| compound | space group | system | theory | electron band mass [mₑ] |
|---|---|---|---|---|
| cesium bromodichloride | No. 194 | (0001) in-plane biaxial strain of +3%, no out-of-plane cell relaxation | DFT (PBEsol) | 1.63 |